Calculated properties

Task: estimate the r2SCAN+rVV10 result for the reaction Ga(CH3)3(g) → Ga(CH3)2* + CH3* (dissociative adsorption; Ga(CH3)2 goes to the Ge rest atom and CH3 to the Ge adatom) at an adatom and the nearest rest atom (bare Ge and bare Ge) on clean Ge(111)-2×2 with adatoms (1.66 nm² cell).
Answer: product-state bond length of the newly formed Ga–Ge bond 2.44 Å and product-state bond length of the newly formed C–Ge bond 1.98 Å